Calculated properties

Within LAK, Li3Pb (space group Fm-3m) is found to have an electronic DOS in a window of about ±0.4 eV centered on the Fermi energy of 0.281 states/eV per atom.
Within DFT-PBEsol, Zr substituting for Ti in Ti2CuAl (space group Cmmm) (12.5% Zr) is found to have an electronic DOS in a window of about ±0.4 eV centered on the Fermi energy of 0.920 states/eV per atom.
A neutral H interstitial in Hf2Si (space group I4/mcm) (24-atom cell) was studied in DFT (LDA), where its electronic DOS in a window of about ±0.4 eV centered on the Fermi energy equals 0.404 states/eV per atom.
Ta2Ti2P3N (space group I4/mmm) was studied in r2SCAN+rVV10, where its electronic DOS in a window of about ±0.4 eV centered on the Fermi energy equals 0.661 states/eV per atom.
Ti3Ta2Si3 (space group Ama2) was studied in DFT-PBEsol, where its electronic DOS in a window of about ±0.4 eV centered on the Fermi energy equals 0.770 states/eV per atom.
ScMg2 (space group I41/amd) was studied in DFT-PBE, where its electronic DOS in a window of about ±0.4 eV centered on the Fermi energy equals 0.864 states/eV per atom.
Zr substituting for Ta in TaSi2 (space group P3112) (1 in 9) was studied in DFT-PBE, where its electronic DOS in a window of about ±0.4 eV centered on the Fermi energy equals 0.286 states/eV per atom.
Within optB88-vdW, TiMo3C2N2 (space group P-3m1) is found to have an electronic DOS in a window of about ±0.4 eV centered on the Fermi energy of 0.375 states/eV per atom.